Calculated properties

* TiO2 (Pnma), Sc substituting for Ti, 1 in 8: PBEsol lattice constant a 6.086 Å, b lattice parameter 3.799 Å, c lattice constant 8.872 Å, doped-site bond distance d_avg, averaged over the 5 nearest neighbours 2.026 Å, relative variation of the volume per atom 3.563 %